Computed values

- P4/nmm SnO(001) on Fm-3m YN(100): r2SCAN+rVV10 work of separation 0.41 J/m², shortest distance across 3.55 Å, interface dipole 0.30 eV
- ZnTe(110)–TiN interface: r2SCAN meta-GGA interface energy 1.66 J/m²
- Pd(001)/GaAs(001) interface with O on the As site, at a coverage of 0.78 × 10¹⁴ atoms cm⁻²: r2SCAN meta-GGA (remark: an idealized interface; this method failed its lab check on Si and Ge) segregation energy (from the interior of GaAs) -1.65 eV, shift of the electron barrier (doped less clean) -0.11 eV
- Y2SiO5(11-1) on top of Pt(111), which rearranged: r2SCAN+rVV10 (remark: this method missed its lab check) static permittivity of the film's bulk crystal along the normal 11.3, electronic permittivity of the film's bulk crystal along the normal 3.33
- Zn0.875Mg0.125Se/Zn0.875Cd0.125Se, strained to GaAs (001): HSE06+SOC electron barrier from the first layer into the second -0.149 eV, hole barrier from the first layer into the second -0.130 eV, theoretical first layer's gap 2.418 eV, theoretical second layer's gap 2.139 eV
- substitutional C on the Si site at the C54-TiSi2(311)/Si(111) interface, at a coverage of 1.3 × 10¹⁴ atoms cm⁻²: r2SCAN meta-GGA (remark: another sort of site lies lower; a lone dopant may differ; an idealized interface; this method failed its lab check) shift of the electron barrier (doped less clean) 0.05 eV
- LaSc0.75Y0.25O3/LaInO3, strained to Ba0.5Pb0.5SnO3 (001): a dielectric-dependent hybrid+SOC (remark: this method failed a lab check: barrier for electrons) electron barrier from the first layer into the second -1.263 eV
- MgAg(110) on top of CdTe(110): r2SCAN+rVV10 shortest distance across 2.76 Å, interface dipole -0.22 eV
- P63mc GaN(11-20) on I4/mcm AgAuF4(100): r2SCAN+rVV10 work of separation 2.24 J/m², shortest distance across 1.82 Å, interface dipole -1.62 eV
- Mo2C(101) on top of InSiTe3(0001): r2SCAN+rVV10 (remark: this method failed a lab check: work of separation) work of separation 2.11 J/m²
- CaTi2O4(001) on top of NdPt2(111): r2SCAN+rVV10 work of separation 2.56 J/m², shortest distance across 2.31 Å, contact potential -0.85 eV
- interface between Cu(001) and MgF2(101): r2SCAN+rVV10 spacing 2.21 Å
- Si(111)–Ta2Si interface, with Li segregated at the interface: r2SCAN with HSE06 band edges (remark: this method failed its lab check) electron barrier 0.45 eV, hole barrier 0.67 eV
- MgSe2(100) on a SrTiN2(001) substrate: r2SCAN+rVV10 with HSE06 band edges valence offset (film less substrate) -0.27 eV, conduction offset (film less substrate) 0.48 eV
- amorphous Sm0.7Nb0.3O1.8/4H-SiC interface: r2SCAN with hybrid band edges (remark: a learned potential made the glass; 4f levels left out) hole barrier 2.323 eV
- H-terminated diamond(110)–ScAu interface: r2SCAN meta-GGA interface energy 0.33 J/m²